compound, case, method, remark, distance to the nearest surface H atom [Å], "net atomic charge summed over the cluster, Bader method [e]", net spin magnetisation of the cluster by Hirshfeld partitioning [μB], cluster/support interaction energy with the isolated cluster kept at its adsorbed geometry (positive for attraction) [eV]
Ir_3 on hydroxylated m-HfO2(-111) (2.3 terminal and 2.3 bridging OH groups per nm²), "putative global minimum, including any reaction with the surface", r2SCAN+rVV10, "it reacts with the surface, and a lower structure may well be missing", 1.58, 0.39, 0.8, 6.97